{"formula": "(110)-oriented monoclinic Ir₂Co₂NiAl₅ surface", "sg": "P2/m", "case": "5.3 Å film", "xc": "PBEsol", "surface formation energy [J m-2]": 2.8}
{"formula": "(112̄0)-oriented rhombohedral BaMg₂Zn₂Ge₂ surface", "sg": "R3̄m", "case": "4.5 Å film", "xc": "r2SCAN", "ionization potential (IP) [eV]": 3.5}